{"compound": "Al(CH3CH(CH2)CH3)(hfac) adsorbed on Al/Cu-terminated θ-CuAl2(101)", "system": "hfac: hexafluoroacetylacetonate", "method": "rev-vdW-DF2", "shortest bond from adsorbate Al to surface Cu [Å]": 2.41, "shortest bond from adsorbate Al to surface Al [Å]": 2.98, "shortest bond from adsorbate O to surface Al [Å]": 1.95, "shortest bond from adsorbate C to surface Al [Å]": 2.15, "Al-C bond length within the adsorbate [Å]": 1.97, "longest C-C bond length within the adsorbate [Å]": 1.54}